DFT results

polar orthorhombic (Pca21) Hf0.5Zr0.5O2 with La on 6.25% of the cation sites and Ta on 6.25% of the cation sites (stress-free, one quasi-random Hf14Zr14La2Ta2O64 cell) was studied in r2SCAN+rVV10, where its mean Born effective charge of La equals 4.34 e, its mean Born effective charge of Hf equals 5.26 e, its mean Born effective charge of Zr equals 5.35 e, its mean Born effective charge of Ta equals 6.24 e and its mean Born effective charge of O equals -2.65 e.
O-deficient La-doped monoclinic HfO2 (P21/c), 6.25% of cations replaced by La, 1.56% of O sites vacant to balance the dopant and 3.12% more vacant and uncompensated (stress-free, one quasi-random Hf30La2O61 cell) was studied in r2SCAN+rVV10, where its mean Born effective charge of La equals 3.61 e, its mean Born effective charge of Hf equals 5.08 e and its mean Born effective charge of O equals -2.61 e.
ZrO2 in the tetragonal P42/nmc phase with 6.25% lanthanum and 6.25% vanadium substitution on the cation sublattice (stress-free, one quasi-random Zr28La2V2O64 cell) was studied in r2SCAN+rVV10, where its mean Born effective charge of La equals 4.32 e, its mean Born effective charge of Zr equals 5.46 e, its mean Born effective charge of V equals 4.80 e and its mean Born effective charge of O equals -2.68 e.
La-doped polar orthorhombic Hf0.5Zr0.5O2 (Pca2₁) with La on 12.5% of cation sites and charge-compensating vacancies on 3.12% of O sites ((001) film at +2% biaxial strain, one quasi-random Hf14Zr14La4O62 cell) was studied in r2SCAN+rVV10 (remark: the polar phase is strongly distorted), where its mean Born effective charge of La equals 4.24 e, its mean Born effective charge of Hf equals 5.23 e, its mean Born effective charge of Zr equals 5.24 e and its mean Born effective charge of O equals -2.64 e.
polar orthorhombic (Pca21) HfO2 with La on 6.25% of the cation sites and compensating vacancies on 1.56% of the O sites ((111) film at 0% biaxial strain, one quasi-random Hf30La2O63 cell) was studied in r2SCAN+rVV10, where its mean Born effective charge of La equals 4.29 e, its mean Born effective charge of Hf equals 5.18 e and its mean Born effective charge of O equals -2.60 e.
Within r2SCAN+rVV10, La-doped m-Hf0.5Zr0.5O2 (P21/c), 6.25 cat% La, with 1.56% compensating O vacancies (clamped to the polar phase's (111) plane at +1% biaxial strain, in its own lowest orientation, one quasi-random Hf15Zr15La2O63 cell) is found to have a mean Born effective charge of La of 4.33 e, a mean Born effective charge of Hf of 5.18 e, a mean Born effective charge of Zr of 5.25 e and a mean Born effective charge of O of -2.62 e.
Within r2SCAN+rVV10, La-doped polar orthorhombic HfO2 (Pca2₁) with La on 12.5% of cation sites and charge-compensating vacancies on 3.12% of O sites ((111) film at 0% biaxial strain, one quasi-random Hf28La4O62 cell) is found to have a mean Born effective charge of La of 4.24 e, a mean Born effective charge of Hf of 5.16 e and a mean Born effective charge of O of -2.60 e.
Within r2SCAN+rVV10, tetragonal (P42/nmc) Hf0.75Zr0.25O2 with La on 12.5% of the cation sites and compensating vacancies on 3.12% of the O sites (stress-free, one quasi-random Hf21Zr7La4O62 cell) (remark: the tetragonal cell is distorted, and is tetragonal only on average; nearer to cubic than to tetragonal) is found to have a mean Born effective charge of La of 4.23 e, a mean Born effective charge of Hf of 5.23 e, a mean Born effective charge of Zr of 5.38 e and a mean Born effective charge of O of -2.65 e.
Within r2SCAN+rVV10, polar orthorhombic (space group No. 29) ZrO2 co-substituted with La (12.5% of cation sites) and Ti (6.25% of cation sites) plus compensating O-site vacancies (3.12% of O sites) (stress-free, one quasi-random Zr26La4Ti2O62 cell) (remark: the polar phase is strongly distorted) is found to have a mean Born effective charge of La of 4.29 e, a mean Born effective charge of Zr of 5.37 e, a mean Born effective charge of Ti of 4.94 e and a mean Born effective charge of O of -2.69 e.
Within r2SCAN+rVV10, monoclinic (P21/c) Hf0.5Zr0.5O2 with La on 6.25% and Al on 6.25% of cation sites and compensating vacancies on 3.12% of O sites (stress-free, one quasi-random Hf14Zr14La2Al2O62 cell) is found to have a mean Born effective charge of La of 4.23 e, a mean Born effective charge of Hf of 5.10 e, a mean Born effective charge of Zr of 5.20 e, a mean Born effective charge of Al of 3.32 e and a mean Born effective charge of O of -2.57 e.
La,Gd-codoped t-ZrO2 (P42/nmc) with 6.25% La and 6.25% Gd on the cation sublattice and 3.12% of O sites vacant for charge compensation (stress-free, one quasi-random Zr28La2Gd2O62 cell) was studied in r2SCAN+rVV10, where its mean Born effective charge of La equals 4.24 e, its mean Born effective charge of Zr equals 5.39 e, its mean Born effective charge of Gd equals 4.09 e and its mean Born effective charge of O equals -2.70 e.
La,Ti-codoped t-ZrO2 (P42/nmc) with 6.25% La and 3.12% Ti on the cation sublattice and 1.56% of O sites vacant for charge compensation (stress-free, one quasi-random Zr29La2TiO63 cell) was studied in r2SCAN+rVV10, where its mean Born effective charge of La equals 4.28 e, its mean Born effective charge of Zr equals 5.42 e, its mean Born effective charge of Ti equals 4.97 e and its mean Born effective charge of O equals -2.71 e.
Within r2SCAN+rVV10, tetragonal (P42/nmc) ZrO2 with La on 6.25% of the cation sites and Ta on 6.25% of the cation sites (clamped to the polar phase's (001) plane at +2% biaxial strain, in its own lowest orientation, one quasi-random Zr28La2Ta2O64 cell) (remark: the tetragonal cell is distorted, and is tetragonal only on average) is found to have a mean Born effective charge of La of 4.26 e, a mean Born effective charge of Zr of 5.41 e, a mean Born effective charge of Ta of 6.26 e and a mean Born effective charge of O of -2.70 e.
La-doped m-HfO2 (P21/c), 12.5 cat% La, with 3.12% compensating O vacancies (stress-free, one quasi-random Hf28La4O62 cell) was studied in r2SCAN+rVV10, where its mean Born effective charge of La equals 4.26 e, its mean Born effective charge of Hf equals 5.09 e and its mean Born effective charge of O equals -2.57 e.
polar orthorhombic (Pca21) ZrO2 with La on 12.5% of the cation sites and compensating vacancies on 3.12% of the O sites, with the dopants filling adjacent cation planes in turn, normal to the polar phase's a axis (stress-free, Zr28La4O62 cell) was studied in r2SCAN+rVV10 (remark: a more distorted form of the stress-free polar phase is lower), where its mean Born effective charge of La equals 4.24 e, its mean Born effective charge of Zr equals 5.34 e and its mean Born effective charge of O equals -2.68 e.
monoclinic P21/c HfO2 co-doped with La (6.25%) and Ta (6.25%) on the cation sublattice (stress-free, one quasi-random Hf28La2Ta2O64 cell) was studied in r2SCAN+rVV10, where its mean Born effective charge of La equals 4.32 e, its mean Born effective charge of Hf equals 5.17 e, its mean Born effective charge of Ta equals 6.22 e and its mean Born effective charge of O equals -2.59 e.